## InGaZnO₄ (amorphous), In atom (bonded to 5 O; to 6 O without the defect; 2.47 Å from the defect) at an O vacancy holding one H (charge -1; as H on metal; the missing O was bonded to 1 In, 2 Ga and 1 Zn; nearest metals Zn at 1.9 Å, Ga at 1.9 Å, In at 2.5 Å, Ga at 2.9 Å and Ga at 3.1 Å)
LAK on r2SCAN geometries results
remark: such values missed their lab check, which had only other elements; a learned potential made the glass; it may ionize in a larger cell; metals trap two of the electrons, and in HSE06 such forms are almost never as stable as charge +1; includes a lasting rearrangement of the glass
C_Q(¹¹⁵In): 385 MHz

## hydroxylated monoclinic HfO2(-111), with 2.3 terminal OH and 2.3 bridging OH per nm², band of the skeletal bend at C bonded to C and three F (mixed with the antisymmetric C-F stretch of CF bonded to C and two F; skeletal bend at C bonded to C and two O; the 2nd highest in wavenumber of 4 such; one mode per cell) at the reacting site after the step OH* + CF3COOH → O2CCF3* + H2O, 1.3 nm² cell
PBEsol results
remark: not checked against measurements; the product may have lower forms
IR band intensity per simulation cell (electric field along the surface normal): 0.5 km/mol

## reaction Hf(CH3)2(NH3)Cp2* → Hf(CH3)2Cp2* + NH3* on Hf/N-terminated HfN(100)
harmonic transition-state theory on r2SCAN+rVV10//rev-vdW-DF2 results
remark: the same calculation in rev-vdW-DF2 missed its lab check on barriers; an adsorbate's ring lies on the surface, and has nearly left its metal; no saddle was found on the path
lg(k_fwd/s⁻¹) at 200 °C: 1.3
lg(k_fwd/s⁻¹) at 300 °C: 3.7
lg(k_fwd/s⁻¹) at 400 °C: 5.3

## hexagonal Co (space group P6₃/mmc, hexagonal), freestanding 1.84-nm-thick (112̄0)-oriented thin film, 15-atomic-layer-thick film
r2SCAN on rescaled PBEsol geometries results
remark: a lower magnetic state may have been missed
N(EF): 0.797 states/(eV atom)

## hexagonal vanadium aluminum carbide V₂AlC (space group P6₃/mmc, hexagonal), vacancy-assisted Ag migration, occupying the Al lattice site, associated with a missing Al atom
RPBE on r2SCAN geometries results
remark: not checked against measurements; activation energies built on it missed their lab check
migration barrier within the (001) plane: 0.72 eV
maximum saddle-point energy of the dopant-moving jumps, with the lowest dopant–vacancy pair as zero: 0.66 eV

## Si2CN4 (space group Aea2), interstitial Pt
DD-RSH-CAM results
remark: a lower state may be missing; spin-orbit coupling matters here, and is left out; less sure for a partly filled d or f shell; a charge may not be stable; the carriers may be the host's own; this method missed its lab check
(3+/2+) defect level above the top of the valence band: 0.18 eV
(3+/2+) defect level below the bottom of the conduction band: 7.28 eV
(2−/3−) defect level above the top of the valence band: 6.65 eV
(2−/3−) defect level below the bottom of the conduction band: 0.81 eV
(3−/4−) defect level above the top of the valence band: 6.75 eV
(3−/4−) defect level below the bottom of the conduction band: 0.70 eV

## clean Ge(100)-p(2×2) surface with asymmetric dimers, surface Ge atom (bonded to 3 Ge, and to N of the adsorbate; 0.5 Å below the adsorbate-free surface's top heavy atom; one of 2 alike) beside the adsorbed product of the step Hf(NMe2)3* → Hf(NMe2)2* + NMe2* (earlier: Hf(NMe2)4 dissociates at its bond to NMe2), at a coverage of 0.78/nm²
HSE06 ΔSCF on r2SCAN+rVV10 geometries results
remark: its lab check passed, but had no case like this; a 3p hole stands in for the 3d one; the product may have lower forms
Ge 3d5/2 core-level binding energy (CLBE, from the surface's pre-adsorption vacuum level, aligned to one measured peak): 34.07 eV
XPS chemical shift of Ge 3d5/2 from the substrate component: 0.25 eV

## gas-phase protolysis Mo(N(CH3)2)4 + CH3CH(CH3)OH → Mo(CH3CH(CH3)O)(N(CH3)2)3 + HN(CH3)2
ωB97M-V//ωB97X-D3(BJ) results
remark: this method missed its lab check on activation energies
enthalpy barrier at 298 K with respect to the free reactants on the singlet potential energy surface: 7.1 kJ mol⁻¹